First-principles data

Formula	Symmetry	System	Theory	Remark	Result
Th$_{2}$AsPTe$_{2}$	No. 115	-	r2SCAN	-	density of states within about 0.4 eV of the Fermi level 0.239 states/eV per atom; shear modulus (Hill average) 37.65 GPa; Young's modulus (Hill average) 97.33 GPa; energy of mixing from ThAsTe and ThPTe in the P4/nmm structure 4.945 meV/atom; Poisson's ratio (Hill average) 0.292; longitudinal speed of sound in a polycrystal 3.906 km/s
LiFeAs	No. 129	-	revPBE	-	density of states within about 0.4 eV of the Fermi level 0.576 states/eV per atom; spin polarisation near the Fermi level -30.10 %; largest spin moment on one atom 0.347 μB
SrCaCu$_{2}$O$_{4}$	No. 123	V$_{Ca}^{0}$, 32-atom supercell	PBE	-	density of states within about 0.4 eV of the Fermi level 0.353 states/eV per atom
NiIr3	Pm-3m	-	WC	-	density of states within about 0.4 eV of the Fermi level 1.420 states/eV per atom; spin polarisation near the Fermi level -2.41 %; largest spin moment on one atom 0.591 μB
infinite-layer CaCuO$_{2}$	-	V$_{Ca}^{0}$, 32-atom supercell	AM05	-	density of states within about 0.4 eV of the Fermi level 0.393 states/eV per atom
Na$_{3}$Au	No. 225	-	PBEsol	-	density of states within about 0.4 eV of the Fermi level 0.287 states/eV per atom; highest zone-centre vibration of the computed cell 167.1 cm⁻¹
Sn6Ge3Si5	P1	neutral Si vacancy (next to 1 Ge and 3 Si), 28-atom cell	LDA	-	density of states within about 0.4 eV of the Fermi level 0.248 states/eV per atom
TlIn	No. 166	-	r2SCAN+D4	-	density of states within about 0.4 eV of the Fermi level 0.466 states/eV per atom
Ta2W2Mo	I4mm	Nb substituting for Ta (next to 4 Mo, 5 Ta and 5 W), under +3% of biaxial strain in the (001) plane, 25% Nb	LDA	-	density of states within about 0.4 eV of the Fermi level 0.590 states/eV per atom
WTaGeSi$_{3}$	No. 99	-	PBEsol	-	density of states within about 0.4 eV of the Fermi level 0.235 states/eV per atom
In$_{2}$GaTe$_{2}$Se	No. 156	Te$_{Ga}^{0}$, 24-atom supercell	PBEsol	-	density of states within about 0.4 eV of the Fermi level 0.436 states/eV per atom
vacancy-ordered double perovskite Rb2WCl6	Fm-3m	-	LDA	doubtful: the average over energy may be far from the value at the Fermi level itself, and can even change the other way	density of states within about 0.4 eV of the Fermi level 0.764 states/eV per atom
YCu	Pm-3m	-	LDA	-	density of states within about 0.4 eV of the Fermi level 0.735 states/eV per atom
fluorite-type CoSi2	Fm-3m	-	LDA	-	density of states within about 0.4 eV of the Fermi level 0.342 states/eV per atom
C49-TiSi$_{2}$	-	-	LDA	-	density of states within about 0.4 eV of the Fermi level 0.299 states/eV per atom
β-AgMgSb	No. 129	Se$_{Sb}$, 1/8 substitution	revPBE	-	density of states within about 0.4 eV of the Fermi level 0.258 states/eV per atom